| Crystal | Symmetry | Case | Functional | Remark | Maximum local spin moment [μ_B] |
|---|---|---|---|---|---|
| monoclinic NbAlO₄ | No. 15 | neutral interstitial hydrogen, 24 atoms per supercell | DFT (r2SCAN) | doubtful: the result may have an error that comes from the set-up or the analysis | 0.507 |
| orthorhombic Al₂In₄P₅As | No. 25 | titanium on the aluminum site (site 1 of 2), 1 of 4 replaced | DFT (PBEsol) | - | 0.716 |
| monoclinic TbH₂O₂Cl(010) | No. 11 | film thickness 3.6 Å | DFT (PBEsol) | not the ground state | 5.804 |
| monoclinic CoBaTe₂O₈(100) | No. 12 | film thickness 12.7 Å | HISS | - | 2.671 |
| orthorhombic KRb₄I₅ | No. 71 | neutral interstitial hydrogen, 30 atoms per supercell | MN15-L | doubtful: differences from other cells or methods may come from unequal k-meshes, smearings or other settings | 0.299 |
| MgVO2 | I41/amd | - | r²SCAN-L | - | 2.452 |
| trigonal PtMnBaO₆(112̄0) | No. 149 | film thickness 10.2 Å | r²SCAN+rVV10 | - | 2.480 |
| monoclinic CoMn₂O₆ | No. 12 | sheet, 1-layer-thick film | HSE06+D3(BJ) | not the ground state | 2.805 |
| Ba2SrCl6 | P-62m | Se substituting for Cl (12-fold site), 1 in 36 | hybrid DFT (HSE06) | doubtful | 0.737 |
| cubic MnCs₂Cl₆ | No. 225 | - | DFT (PBEsol) | - | 2.783 |
| monoclinic Ag₂Cr₂SbS₆ | No. 12 | - | DFT-LDA | - | 2.993 |
| rhombohedral ZnGaInO₄ | No. 160 | iridium on the gallium site, 1 of 4 replaced | r²SCAN+D3(BJ)-ATM | doubtful: differences from other cells or methods may come from unequal k-meshes, smearings or other settings | 1.111 |